DFT results

Compound & Symmetry & System & Theory & Result \\
\hline
Cu$_2$AsSe$_2$S (010) surface & Cmc2$_1$, orthorhombic & film thickness 11.0 Å & HSE12 & theoretical band gap 0.00 eV \\
Fe$_8$Co$_2$Pd$_4$CuNi & I4/mmm, tetragonal & - & EAM (force field) & shear modulus (Hill average) 47.03 GPa; Young's modulus (Hill average) 127.8 GPa; highest zone-centre vibration of the computed cell 255.4 cm⁻¹; energy of mixing from Fe4CoPd2Ni and Fe4CoPd2Cu in the P4/mmm structure 0.061 meV/atom; Poisson's ratio (Hill average) 0.358; longitudinal speed of sound in a polycrystal 4.810 km/s \\
TaW$_5$Mo$_4$ (110) surface & P4/mmm, tetragonal & film thickness 6.7 Å & PBEsol & work function 4.85 eV \\
Au$_4$InBiSb$_2$ & I4/mmm, tetragonal & - & HSEsol & density of states within about 0.4 eV of the Fermi level 0.401 states/eV per atom \\